First-principles data

| compound | space group | system | functional | remark | result |
|---|---|---|---|---|---|
| ZrO2 (polar orthorhombic Pca2₁) doped with Ca on 3.12% of the cation sublattice and charge-balanced by vacancies on 1.56% of O sites | - | (001)-oriented film at 0% epitaxial strain, biaxial, one Zr31CaO63 special quasirandom structure, uniform switching in which polar layers become spacers and vice versa | PBEsol | not checked against measurements | polarization switching barrier 41.7 meV per formula unit; reaction energy of polarization switching, E_final − E_initial, without dopant rearrangement 18.3 meV per formula unit; spontaneous polarization Ps (half the switched charge along c) 49.8 μC/cm2 |
| vapor-phase abstraction reaction of SiH2Cl2 with oxygen atoms producing SiHCl2 and OH | - | - | ωB97X-D3(BJ) | - | change in entropy from reactants to products at 298 K and 1 bar 32.3 J/(mol K); ΔZPE_rxn -2.9 kJ/mol |
| OH-terminated amorphous SiO2 (4.1 OH nm⁻²) | - | etch step (*O)3SiF + H2S(g) → (*O)2SiF(SH) + *OH (H2S breaking the Si-O back bond), fourfold-coordinated Si, initially 1.58 Å from F and 1.60/1.61/1.63 Å from its O neighbors, 1.63 Å bond dissociates, 1.45 nm² simulation cell | r2SCAN+rVV10 | one patch of a glass that a learned potential made; one site of one small amorphous model; the reference surface relaxed to a lower form; the surface is metastable, as it has a lower form; charges from the smooth valence density | net Bader charge on the O atom involved in the reaction at the transition state -1.54 e; net Bader charge on the Si atom involved in the reaction at the transition state 3.17 e; net Bader charge on the S atom involved in the reaction at the transition state -0.50 e; net Bader charge on the H atom involved in the reaction at the transition state 0.54 e |
| gas-phase reaction CH2CHOH → CH2CHO + H | - | - | optB88-vdW//PBE0-D3(BJ) | not checked against measurements | ΔH_rxn at 298 K 342.4 kJ/mol |
| Ag(100) substrate with a pseudomorphic Rh coating | - | - | RPBE | the same calculation in r2SCAN+rVV10 missed its lab check on wetting | ΔE per atom for adding monolayer 1 from unstrained bulk metal (< 0 for wetting) 1.34 eV; differential formation energy per atom of monolayer 2 (reference: unstrained bulk metal) -0.09 eV; differential formation energy per atom of monolayer 3 (reference: unstrained bulk metal) 0.18 eV; areal energy cost of depositing the first monolayer from the bulk metal (negative if favorable) 2.43 J/m²; energy released per atom on forming the first monolayer from free gas-phase atoms (positive if exothermic) 3.64 eV; ΔE_bury per atom (first ML beneath one substrate layer) -0.60 eV |
| F-adsorbed Ru(0001) (θ = 23.8 F/nm², initially adsorbate-free surface) | - | surface unit cell of 0.76 nm² | r2SCAN+rVV10 | a rebuilt layer, which a real surface needn't reach | mean Bader charge of lifted surface Ru bonded to 6 F from the added atoms, before modification -0.06 e; average Bader atomic charge after the modification, for lifted surface Ru bonded to 6 of the added F 2.27 e |
| bare Ru(0001) versus amorphous Al2O3 with 7.2 OH per nm² | - | initial uptake of tricarbonyl(trimethylenemethane)ruthenium after the inhibitor acetic acid (100 Pa; a layer with a one-molecule gap in each cell wherever it stays), precursor at 10 Pa | transition-state theory on optB88-vdW//r2SCAN+rVV10 (no better than guessing on published processes) | r2SCAN+rVV10 missed its lab check on sticking probabilities; first steps on ideal surfaces, not a film's selectivity; one patch of a glass that a learned potential made; the limits are for a further step that takes 1 s or no time; the slab has a lower form; this approach missed its lab check on selectivity; uptake on Al2O3 is rough; uptake on Ru(0001) is rough | lower bound on log10(r_uptake on Ru(0001) / r_uptake on Al2O3) at 150 °C -7.2; lower bound on log10(r_uptake on Ru(0001) / r_uptake on Al2O3) at 250 °C -5.8; upper limit of log10 of the uptake rate on Ru(0001) over that on Al2O3 at 150 °C -5.9; upper limit of log10 of the uptake rate on Ru(0001) over that on Al2O3 at 250 °C -4.7 |
| B(NMe2)3 adsorbed on bare Cu(111) | - | molecular adsorption, coverage 1.14 nm⁻² | vdW-DF2 | the same calculation in r2SCAN+rVV10 missed its lab check | ΔE_ads (negative means binding) -0.66 eV |
| monoclinic hafnium oxide | - | substitutional C impurity at the O site next to Cu at an interstitial site (C_O–Cu_i), net charge 0, oxygen site of coordination number 4, defect symmetry C1 | PBEsol at r2SCAN's lattice | - | length of the defect's C-Cu bond 1.856 Å |
| SrPtIn | Pnma | r2SCAN structure, axes b < a < c | LAK + Boltzmann transport with a constant relaxation time | the same calculation in r2SCAN missed its lab check on Hall coefficients for a constant mean free path; so anisotropic that a polycrystal's value can lie far from the mean | ordinary Hall effect (OHE) coefficient in a weak a-axis magnetic field at 295 K (negative for electrons) 5.82 ×10⁻¹⁰ m³/C; ordinary Hall coefficient R0 at 295 K in a weak field parallel to b (negative for electron-like carriers) -0.578 ×10⁻¹⁰ m³/C; normal Hall coefficient at 295 K in a weak magnetic field parallel to c (negative for n-type conduction) 2.92 ×10⁻¹⁰ m³/C; direction-averaged initial slope dρ_H/dB of the ordinary Hall resistivity at 295 K (negative if electron-like) 2.72 ×10⁻¹⁰ m³/C |
| A-type lanthanum oxide | - | oxygen divacancy (Vac_O–Vac_O), charge -3, spin 3/2, on the O site with 4 La at a mean 2.39 Å and the O site with 4 La at a mean 2.39 Å, about C2h symmetry, nucleus: O with 4 La at 2.34 to 2.44 Å, 4.65 Å from the atom with the most spin, mean of 4 alike | HSE06 | the ground state is unsure | a_iso(¹⁷O) -0.52 MHz; A_dip(¹⁷O) (A∥ = A_iso + 2A_dip) -0.46 MHz; ∫(ρ↑ − ρ↓) dV over the atom's Voronoi cell 0.031 electrons; integrated p spin density inside the atomic PAW sphere 0.004 electrons |
| gas-phase reaction TaHCl4 → TaCl4 + H | - | - | a collision-limit estimate on ωB97M-V//PBE0-D3(BJ) | not checked against measurements | log10 of an upper bound on the high-pressure rate constant in s⁻¹ at 200 °C -9.5; log10 of an upper bound on the high-pressure rate constant in s⁻¹ at 300 °C -5.0; log10 of an upper bound on the high-pressure rate constant in s⁻¹ at 400 °C -1.8 |